First-principles data

## Al₆Yb₂SrBa₆O₁₈ [R3̄m]
r2SCAN results
decomposition energy (negative if stable): 27 meV atom⁻¹

## Rb7Hf2Re3O12(BO3)4 [P3]
r2SCAN results
ρ_calc: 4.75 g/cm^3
decomposition energy (negative if stable): 66 meV atom⁻¹
crystal binding energy relative to isolated atoms: 5.76 eV/atom

## ThLa₃Si₈ [P6/mmm], spin-orbit: if heavy
Eliashberg theory (on r²SCAN's linear response, with PBEsol's spin-orbit correction) results
superconducting Tc within the isotropic approximation to Eliashberg theory: 9.5 K
anisotropic Eliashberg Tc (r2SCAN, with any spin-orbit correction): 10.0 K
EPC constant λ: 0.90
Allen-Dynes logarithmic average frequency ωln (r2SCAN, any SOC correction included): 17.9 meV
electronic heat capacity coefficient calculated with r2SCAN, after any correction for spin-orbit interaction: 34.68 mJ/(mol K²)
clean-limit λL (r2SCAN, SOC-corrected where applicable): 52 nm

## PbSn3O8 [P2]
HSE06 results
calculated band-gap energy: 2.25 eV

## RhCoHf₂Sb₂ [I4̄2d]
r²SCAN with the gap of HSE06, with independent particles results
extinction coefficient κ of the film at a wavelength of 365 nm: 2.61
n_film(365 nm): 4.27

## Sn₂TiCd₉Na₆O₁₈ [C2]
r2SCAN results
ΔEf: -1.69 eV/atom

## ZnCoS2 [R3m]
r²SCAN+rVV10 results
ρ_calc: 4.20 g/cm^3
decomposition energy (negative if stable): 23 meV atom⁻¹
crystal binding energy relative to isolated atoms: 3.92 eV/atom

## HfMg₂N₂ [P3̄m1]
r²SCAN+rVV10 results
modulus of rigidity: 71 GPa
modulus of elasticity: 179 GPa

## Zn₅Ba₂O₇ [Cmc2₁]
r2SCAN results
optical dielectric constant: 4.22
min. optical phonon freq. (Γ point): 25 cm⁻¹
ω_max(Γ) with LO–TO splitting: 697 cm⁻¹
average frequency of the IR-active modes: 167 cm⁻¹

## Pb4AsP3 [R-3]
HSE06 results
calculated lowest direct bandgap: 1.42 eV

## W₅Nb₄La₄O₂₇ [P3̄c1], wavelength: 633, thickness: 10
r2SCAN results
a* (+ red, − green): 28
b*: 47
C*: 55
integrated solar absorptance A_sol of an optically flat surface: 44 %
luminous transmittance in daylight (10 nm film): 88 %
width of the hyperbolic energy window: 0.00 eV

## Be₅Co [F4̄3m]
r2SCAN results
B0: 154 GPa